Computed values

Formula & Symmetry & System & Functional & Remark & Result \\
\hline
V_N–Cl complex near the Al$_2$SiO$_5$/GaN(0001) interface & - & 1.5 Å into the GaN from interface 1, the Ga face, (0001), of GaN against Al2SiO5 & HISS & one site in one model; not checked against measurements & Cl binding energy E$_b$ (free-atom reference, positive if bound, E$_F$ at the GaN CBM) -0.13 eV \\
alpha-Al2O3 & R-3c & Ga on Al's site next to Mg on Al's site, charge +2, spin 3/2, about C1 symmetry, nucleus: Ga with 6 O at 1.87 to 2.08 Å, part of the defect, 4.92 Å from the atom with the most spin & DD-PBE0 on HSE06 geometries & the sign means little, as η is near 1 & ⁶⁹Ga quadrupolar coupling constant C$_Q$ 13.3 MHz \\